DFT results

Compound	Space group	Method	Remark	Result
Cr1 Ga1 V2	P4/mmm	r2SCAN	The state that began with all its spins parallel has lost its moments, and lies 36 meV per spin above this order in r2SCAN, which is far less than parallel spins do in the model. So its spins don't follow the model, and none of these values can be relied on	Curie-Weiss temperature θCW -409 K
Br6 Pb1 Pr1 Rb1	P-31c	HSE06	4f levels left out	calculated Eg^SOC 4.21 eV; calculated minimum direct band gap with spin-orbit coupling 4.21 eV
Ba1 Ca2 Zn1	P4mm	r2SCAN	-	unsigned quadrupole coupling constant (QCC) of Zn 0.710 MHz; highest-frequency Zn NQR line 0.213 MHz
In7 Ir3	Im-3m	r2SCAN	-	electric field gradient Vzz at Ir -13.8 ×10²¹ V/m²; ηQ(Ir) 0.00; unsigned quadrupole coupling constant (QCC) of Ir 273 MHz; highest-frequency Ir NQR line 136 MHz